Computed values

Crystal, Space group, Case, Theory, Remark, Result
orthorhombic ZrP2O7, "Pnnm, no. 58", holes, HSE06 with spin–orbit coupling, -, thermopower at 600 K for a doping level of 1e+18 cm⁻³ 743 uV/K; thermopower at 600 K for a doping level of 1e+19 cm⁻³ 545 uV/K; thermopower at 600 K for a doping level of 1e+20 cm⁻³ 348 uV/K; thermopower at 600 K for a doping level of 1e+21 cm⁻³ 163 uV/K
AuInSnSe3, Cmcm, electrons, HSE06 with spin–orbit coupling, -, thermopower at 600 K for a doping level of 1e+18 cm⁻³ -554 uV/K; thermopower at 600 K for a doping level of 1e+19 cm⁻³ -379 uV/K; thermopower at 600 K for a doping level of 1e+20 cm⁻³ -194 uV/K; thermopower at 600 K for a doping level of 1e+21 cm⁻³ -62 uV/K
cubic ordered CdTe0.25Se0.75, "P-43m, no. 215", holes, r²SCAN with spin–orbit coupling, "The undoped crystal's own electrons and holes change the coefficient by 10 μV/K or more up to 10¹⁸ per cm³ at 900 K, and the second set's often at heavier doping and lower temperature too. Those values hang on the gap, and on giving electrons and holes the same relaxation time. r2SCAN usually makes a gap too narrow. HSE06 gives these bands a gap of 1.21 eV", thermopower at 600 K for a doping level of 1e+18 cm⁻³ 597 uV/K; thermopower at 600 K for a doping level of 1e+19 cm⁻³ 400 uV/K; thermopower at 600 K for a doping level of 1e+20 cm⁻³ 213 uV/K; thermopower at 600 K for a doping level of 1e+21 cm⁻³ 84 uV/K
monoclinic ZnSiO3 pyroxene, -, electrons, r²SCAN with spin–orbit coupling, -, thermopower at 600 K for a doping level of 1e+18 cm⁻³ -474 uV/K; thermopower at 600 K for a doping level of 1e+19 cm⁻³ -279 uV/K; thermopower at 600 K for a doping level of 1e+20 cm⁻³ -110 uV/K
orthorhombic Y2Ti2O7, "Cmc21, no. 36", holes, HSE06 with spin–orbit coupling, "The holes are so heavy that they may hop rather than move in bands, which the calculation assumes", thermopower at 600 K for a doping level of 1e+18 cm⁻³ 824 uV/K; thermopower at 600 K for a doping level of 1e+19 cm⁻³ 626 uV/K; thermopower at 600 K for a doping level of 1e+20 cm⁻³ 428 uV/K; thermopower at 600 K for a doping level of 1e+21 cm⁻³ 230 uV/K
cubic Ba2HfSnO6, "Fm-3m, no. 225", electrons, r²SCAN with spin–orbit coupling, -, thermopower at 600 K for a doping level of 1e+18 cm⁻³ -551 uV/K; thermopower at 600 K for a doping level of 1e+19 cm⁻³ -359 uV/K; thermopower at 600 K for a doping level of 1e+20 cm⁻³ -196 uV/K; thermopower at 600 K for a doping level of 1e+21 cm⁻³ -71 uV/K
rhombohedral Pb8Zn(BO3)6, "R-3, no. 148", electrons, r²SCAN with spin–orbit coupling, -, thermopower at 600 K for a doping level of 1e+18 cm⁻³ -722 uV/K; thermopower at 600 K for a doping level of 1e+19 cm⁻³ -524 uV/K; thermopower at 600 K for a doping level of 1e+20 cm⁻³ -325 uV/K; thermopower at 600 K for a doping level of 1e+21 cm⁻³ -119 uV/K
tetragonal Ag2CdSiO4, "I-4, no. 82", electrons, HSE06 with spin–orbit coupling, -, thermopower at 600 K for a doping level of 1e+18 cm⁻³ -449 uV/K; thermopower at 600 K for a doping level of 1e+19 cm⁻³ -255 uV/K; thermopower at 600 K for a doping level of 1e+20 cm⁻³ -95 uV/K